amorphous SiO2 with 4.1 OH per nm², band of the Hf-O stretch of OH bonded to Hf (mixed with the motion of the slab's own bonds; the higher in wavenumber of 2 such; one mode per cell) at the reacting site before the step O-H* + O-Hf(OH)3* → (O)2Hf(OH)2* + H2O (earlier: HfCl4 binds at O-H and loses Cl as HCl, then H2O replaces the grafted group's Cl with OH, releasing HCl (three times)), 1.5 nm² cell / DFT (PBEsol) (remark: not checked against measurements; one small patch, and a learned potential made the glass; less sure, as it couples to atoms that were held; rough, from few k-points) / IR intensity per cell summed over both in-plane directions 41 km/mol